| formula | symmetry | case | method | remark | result | experiment |
|---|---|---|---|---|---|---|
| tetragonal SrHfO3 | I4/mcm | F substituting for O (6-fold site), 1 in 18 | DFT (PBEsol) | - | lattice constant a 5.717 Å; lattice constant c 8.293 Å; mean distance from the doped site to its 2 nearest neighbours 2.200 Å; change in volume per atom 0.843 % | - |
| Na2TaNbS6 | R3 | - | DFT (PBE) | - | formation energy -0.9 eV/atom | - |
| InN₆Sc₅ | C2/m | - | DFT (PBE) | - | lattice constant a 10.62 Å; lattice constant b 3.216 Å; lattice constant c 9.088 Å; density 5.013 g/cm³; mean distance to the nearest neighbour 2.233 Å; β of the conventional cell 115.3 ° | - |
| (001)-oriented alpha-cristobalite germanium dioxide surface | P4₁2₁2 | 18.0 Å film | DFT (PBE) | doubtful: it includes the strain energy of another functional's geometry | surface energy 1.4 J/m2 | - |
| NiB | Cmcm | (001) surface, 5.9 Å film | DFT (PBE) | - | work function 5.1 eV | - |
| AsHg₂I | R3m | Cl_I defect, 1 in 7 | PET-MAD-S 1.6 (machine-learned potential) | - | substitution energy -0.2 eV | - |
| (11-20)-oriented AgCo surface | P-6m2 | 6.8 Å film | DFT (PBE) | - | surface energy 1.0 J/m2 | - |
| Cs2O | R-3m | (11-20) surface, 10.7 Å film | PBE+D3(BJ) | - | electron affinity 1.6 eV | Cs2O (R-3m): electron affinity 0.6 eV (approximate) |
| (001)-oriented B20 manganese monosilicide surface | - | 6.8 Å film | DFT (PBE) | - | surface energy 2.1 J/m2 | - |
| (100)-oriented Al₄N₅Y surface | C2/m | 8.7 Å film | DFT-LDA | doubtful: it includes the strain energy of another functional's geometry | surface energy 2.7 J/m2 | - |
| ordered In₀.₅Al₀.₅As₀.₇₅P₀.₂₅ | Fmm2 | neutral v_P defect, 40-atom cell, from the pure elements | r²SCAN+D3(BJ)-ATM | doubtful: it includes the strain energy of another functional's geometry | formation energy 3.8 eV | - |
| Au | Fm-3m | (111) surface, 7.1 Å film | PBEsol+D3(BJ) | - | density of states within about 0.2 eV of the Fermi level 0.316 states/eV per atom | - |
| InGaO3 | R-3 | (0001) surface, 18.8 Å film | HSE06@PBE | - | electron affinity 4.2 eV | - |
| Co₃GaS₂Sn | R-3m | Pb_Ga defect, 1 in 4 | DFT (PBE) | doubtful: it includes the strain energy of another functional's geometry | substitution energy 0.8 eV | - |
| Na3LiH4 | Pm-3m | - | r2SCAN meta-GGA | - | mean electron effective mass 0.63 m_e | - |
| beta-nickel monoaluminide | - | - | PET-OMat-S (machine-learned potential) | - | longitudinal speed of sound in a polycrystal 6.571 km/s; transverse speed of sound in a polycrystal 3.523 km/s; elastic Debye temperature 511.4 K | - |